Calculations on the band of the scissor of AsH2 bonded to Ge (one mode per cell) at the reacting site after the step AsH3(g) → AsH2* + H* (at neighbouring atoms of two dimers in one row (bare Ge and bare Ge)) on pristine Si(001)(2×1) (2.4 nm² per periodic cell) with r2SCAN+rVV10 (remark: not checked against measurements; this method's intensities are noisy on Si and Ge, and weak ones by twofold or more; the product may have lower forms) yield an out-of-plane IR intensity per cell of 0.4 km/mol.
Calculations on the band of the torsion of NH2 bonded to Mo (one mode per cell) at the reacting site after the step O-MoCl4* + NH3 → O-MoCl3(NH2)* + HCl (earlier: MoCl5 binds at O-H and loses Cl as HCl) on α-cristobalite SiO2(101) with 4.9 single silanols per nm² (1.6 nm² cell) with GGA-PBEsol (remark: not checked against measurements; the product may have lower forms) yield an out-of-plane IR intensity per cell of 0.0 km/mol.